{"compound": "monoclinic Ga3SbTe3", "space_group": "Cm", "system": "(511) facet", "method": "r²SCAN+rVV10", "surface formation energy [J/m2]": 0.53}
{"compound": "tetragonal Sc4Co3Cu", "space_group": "P4/mmm", "method": "r²SCAN+rVV10", "total magnetic moment per atom [μB/atom]": 0.16}
{"compound": "Nb4AlC3 MAX phase", "method": "PBEsol", "K0 [GPa]": 230}
{"compound": "monoclinic K6Si2O7", "space_group": "P2_1/c", "method": "r²SCAN", "K0 [GPa]": 46}